interstitial carbon near the interfaces of SiO2 on the polar basal faces of 4H-SiC, 6.1 Å into the 4H-SiC from interface 2, the C face, (000-1), of 4H-SiC against SiO2, bonded to 1 C + 2 Si at charge +2, bonded to 4 Si at charge -2 by DFT (r2SCAN) (remark: one site in one model; a lower state of another sort isn't counted; the defect moves or rebonds away from this site; the same calculation in HSE06 missed its lab check) => position of the 0/-1 charge transition level relative to the valence-band maximum of 4H-SiC 2.29 eV, position of the -1/-2 charge transition level relative to the valence-band maximum of 4H-SiC 2.31 eV